Calculated properties

crystal	symmetry	system	functional	remark	result
CaZnAsI	#166	-	SOGGA	-	directionally averaged hole effective mass (harmonic mean) 0.268 m_e
Na₂LiRhH₆	#164	-	DFT (LDA)	-	directionally averaged hole effective mass (harmonic mean) 1.114 m_e; isotropic shear modulus μ (Hill approximation) 15.09 GPa; Young's modulus E in the Hill approximation 36.54 GPa; C11 55.82 GPa; C12 11.57 GPa
NiCr₂TiO₆	#146	-	DFT (r2SCAN)	-	directionally averaged hole effective mass (harmonic mean) 4.253 m_e; isotropic shear modulus μ (Hill approximation) 104.8 GPa; Young's modulus E in the Hill approximation 271.7 GPa; C11 365.2 GPa; C12 161.9 GPa; C13 157.0 GPa
AgZnGaS₃	#8	-	hybrid DFT (HSE06)	doubtful	directionally averaged hole effective mass (harmonic mean) 1.074 m_e
Cd₇HgSeTe₇	#25	-	LMBJ	-	directionally averaged hole effective mass (harmonic mean) 0.279 m_e
gamma-magnesium hydride	-	+0.8% [010] uniaxial strain	DFT-PBEsol	-	directionally averaged hole effective mass (harmonic mean) 1.115 m_e; energy relative to the unstrained structure 0.108 meV atom⁻¹; uniaxial stress (+ tensile, − compressive) 0.559 GPa
Sn₃Pb₃Se₅Te	#99	-	SCAN	-	directionally averaged hole effective mass (harmonic mean) 0.233 m_e
InAl₅P₂As₄	#156	(0001)-plane biaxial strain: -1.5%, cell clamped out of plane	PBEsol+SOC	-	directionally averaged hole effective mass (harmonic mean) 0.247 m_e